First-principles data

1. reaction Ru(CH3)Cp(CO)2(g) + 5 NH3(g) → Ru(s) + 5 HCN(g) + 2 CO(g) + 7 H2(g) + CH4(g): CCSD(T) with measured sublimation enthalpies ΔH_rxn(298 K) 8.20 eV
2. a-In-Ga-O (cation ratio In:Ga = 1:1), In atom (bonded to 5 O; 3.44 Å from the defect) at an O vacancy holding two H (charge 0; as two H on metals; the missing O was bonded to 1 In and 2 Ga; nearest metals Ga at 1.9 Å, Ga at 2.0 Å, In at 2.2 Å, In at 3.2 Å and Ga at 3.2 Å): LAK on r²SCAN geometries (remark: such values missed their lab check, which had only other elements; a learned potential made the glass) quadrupole coupling constant C_Q of ¹¹⁵In -248 MHz
3. β-Ga2O3 in C2/m, vacancy on the gallium sublattice, on the Ga site with 4 O neighbours at a mean 1.84 Å, net spin 2 μB at charge +1 and 1 μB at charge 0: DD-r²SCAN + one-dimensional multiphonon theory with HSE06 coupling (remark: the same atoms are lower as another defect; one charge is never the lowest (negative U); the host also self-traps holes; from an extrapolated curve; such values missed their lab check badly, and real capture can be far faster) σ_p(T = 300 K) for direct multiphonon capture of a hole at a defect of charge 0 2.2e-18 cm²
4. overlayer of (CH3)3CN on the Si-terminated hexagonal MoSi2(10-11) surface, 1.78 nm² cell: optB88-vdW//rev-vdW-DF2 (remark: not checked against measurements; the surface itself rearranges) coverage-dependent average formation energy per adsorbate, θ = 5.6 nm⁻², relative to CH4, NH3 and H2 in the gas phase 3.68 eV
5. hydroxylated m-ZrO2(-111) at a bridging OH coverage of 4.5 nm⁻², surface O atom (bonded to 2 H and Zr; donating an H bond to O; 0.9 Å above the adsorbate-free surface's top heavy atom) beside reacted hexafluoroacetylacetone (enol) (split into C5HF6O2 (on Zr) and H (on O)), coverage 0.75 per nm²: r²SCAN on r²SCAN+rVV10 geometries (remark: other products may be lower) Bader atomic charge q(O) in the electronic ground state -1.33 e, O Bader charge (core-hole state, incl. hole charge) -1.16 e
6. substrate-free film of 10 cation layers cut parallel to (11-20) from a wurtzite-type ZnO crystal (P63mc), with 2 H2O taken up on each face per 29 Å² cell: r²SCAN on r²SCAN+rVV10 geometries (remark: the same calculation in r2SCAN+rVV10 missed its lab check) surface energy γ (mean of both faces, relative to the crystal and free H2O at 0 K) -0.2 J/m², ΔE_ads per H2O vs. the bare slab (exothermic if negative) -1.266 eV
7. conversion of adsorbed CH3C and adsorbed oxygen into adsorbed CH2C and adsorbed OH on Mo(111): RPBE//rev-vdW-DF2 (remark: not checked against measurements) Δ_rE for separately adsorbed species 0.10 eV
8. clean monoclinic WO3(001), ordered monolayer of the alcohol C4H10O (R-OH → RO* + H*, R = butyl, H* on a surface anion), 1.84 molecules per nm², 1 per cell: rev-vdW-DF2 (remark: not checked against measurements; protons moved, so the layer isn't quite the equation's product) per-molecule reaction energy ΔE_r (from the uncoated surface and gaseous reactant, ΔE_r < 0 favorable) -1.45 eV, reaction energy per unit area relative to the uncoated surface and gas-phase molecules (negative = favorable) -2.7 eV/nm²
9. am-InGaZnO4, O atom (bonded to 3 In and 2 Ga; 2.80 Å from the defect) at an O vacancy holding one H (charge -1; as H on metal; the missing O was bonded to 2 In, 1 Ga and 1 Zn; nearest metals In at 2.1 Å, Ga at 2.1 Å, Zn at 2.2 Å, In at 2.3 Å and Zn at 3.3 Å): HSE06 on r²SCAN geometries (remark: such values missed their lab check; a learned potential made the glass; it may ionize in a larger cell; metals trap two of the electrons, and in HSE06 such forms are almost never as stable as charge +1) ¹⁷O quadrupole coupling constant (C_Q) -2.67 MHz
10. amorphous indium gallium zinc oxide with an atomic ratio of In:Ga:Zn = 4:2:3, Ga atom (neighbours O at 1.81, 1.83, 1.84 and 1.90 Å; nearest metal Zn at 3.05 Å), defect-free, quenched sample 1: r²SCAN ΔSCF (remark: not checked against measurements; a learned potential made the glass) Ga 2p core-level binding energy shift relative to the Ga average in the defect-free film -0.33 eV
11. beta-Si3N4 in P63/m, C on Si's site next to C on Si's site, charge -1, spin 1/2, about C1 symmetry, nucleus: C with 3 N at 1.29 to 1.47 Å, part of the defect, 3.67 Å from the atom with the most spin: DD-PBE0 on HSE06 geometries (remark: this charge is never the stable one) isotropic ¹³C hyperfine coupling constant 3.96 MHz, b(¹³C) (where A∥ = a + 2b) 3.25 MHz, atomic spin population (Voronoi partitioning) 0.027 electrons
12. an O vacancy with added F near the interface of amorphous SiO2 on amorphous InGaZnO4 (model 2), 6.4 Å into the amorphous InGaZnO4 from interface 2: HISS (remark: one site in one model; shallow levels aren't counted) thermodynamically stable charge state for all Fermi levels in the gap of amorphous InGaZnO4 1 e
13. a-Al2O3 (7.2 OH/nm²), reaction O-H* + SiCl4 → O-SiCl3* + HCl, 1.11 nm² cell: r²SCAN+rVV10 (remark: not checked against measurements; one patch of a glass that a learned potential made; other bonds change too; the slab has a lower form) reaction energy to the adsorbed products, relative to the separated reactants -1.59 eV, ΔE_rxn (separated reactants → separated products) -1.12 eV, product desorption energy 0.47 eV
14. gas-phase dissociative electron attachment e⁻ + Ta(NtBu)(NH2)3 → Ta(NH2)3⁻ + NtBu: ωB97M-V//ωB97X-D3(BJ) (remark: not checked against measurements) thermochemical threshold at 0 K 6.16 eV
15. gaseous Sr(OH), name: hydroxostrontium: B2GP-PLYP-D3(BJ)//ωB97X-D3(BJ) (remark: not checked against measurements) IP_vert 5.18 eV, IP_ad 5.12 eV, EA (vertical) 0.71 eV, adiabatic electron affinity EA_ad 0.74 eV, anion vertical electron detachment energy (VEDE) 0.76 eV
16. gaseous Ni(dmamp), name: (1-dimethylamino-2-methyl-2-propoxo)nickel: binary-encounter-Bethe (BEB) theory on Hartree-Fock orbitals with an ωB97M-V threshold (remark: not checked against measurements; Hartree-Fock's electronic state may differ from DFT's) total ionization cross section at an incident electron energy of 50 eV 18.8 Å², total ionization cross section at an incident electron energy of 70 eV 20.5 Å², total ionization cross section at an incident electron energy of 100 eV 20.5 Å², total ionization cross section at an incident electron energy of 200 eV 17.1 Å², total ionization cross section at an incident electron energy of 500 eV 10.6 Å², total ionization cross section at an incident electron energy of 1000 eV 6.58 Å²
17. monoclinic (P21/c) HfO2 with Zr on 75% of the cation sites, with the dopants filling adjacent cation planes in turn, normal to the polar phase's a axis, stress-free, Zr24Hf8O64 cell: r2SCAN one third of the trace of the static dielectric tensor at fixed strain 19.5, ε_min^S (static, smallest principal value) 16.0, intermediate principal clamped static permittivity ε^S 20.3, highest principal static k value at fixed strain 22.1
18. N at the Σ13 (320)[001] symmetric tilt grain boundary in fcc Cu, one solute atom per 0.69 nm²: RPBE (remark: only its sign in r2SCAN was checked against measurements) solute-induced change in the work of separation per solute atom in the Rice-Wang model, solute staying where cleavage leaves it (negative = embrittling) -0.29 eV
19. C_S point defect in 1L Janus MoSSe (2H), free-standing: rev-vdW-DF2 (remark: such values missed their lab check) (0/+) CTL above the VBM -0.29 eV, (0/+) CTL below the CBM 1.91 eV, (+1/0) charge transition level relative to the vacuum level -6.15 eV, (-/0) CTL above the VBM 1.27 eV, (-/0) CTL below the CBM 0.34 eV, (0/-1) charge transition level relative to the vacuum level -4.59 eV
20. CHCHCHCHCCCHCH adsorbed on Si-terminated IrSi(011) (axes b < a < c): optB88-vdW//rev-vdW-DF2 (remark: the same calculation in rev-vdW-DF2 missed its lab check) formation energy referenced to gas-phase CH4 and H2 9.35 eV
21. wurtzite GaN with 66.7% Sc on the cation sublattice, stress-free, one quasi-random Sc32Ga16N48 cell: r²SCAN+rVV10 (remark: not checked against measurements) √(C_33^D/ρ) 7.29 km s⁻¹
22. elementary step CHCNCH* → CHNCC* + H* at the Al/Co-terminated (110) surface of CoAl: RPBE//rev-vdW-DF2 transition-state energy relative to the adsorbed reactant 1.12 eV
23. the gas-phase dissociation SO(OH)2 → SO(OH) + OH, parent molecule: sulfurous acid: CCSD(T)//ωB97X-D3(BJ) (remark: not checked against measurements) ΔE_diss(0 K) 3.14 eV
24. amorphous indium gallium zinc oxide with an atomic ratio of In:Ga:Zn = 1:1:2, O atom (bonded to 4 Zn; 2.70 Å from the defect) at interstitial H (charge -1; as H on metal; nearest metals Zn at 1.7 Å, In at 2.1 Å, Zn at 2.3 Å, Ga at 2.6 Å and In at 3.2 Å): r2SCAN (remark: such values missed their lab check; a learned potential made the glass; usually not the lowest form at this charge) ¹⁷O quadrupole coupling constant (C_Q) -2.28 MHz, EFG asymmetry parameter η 0.62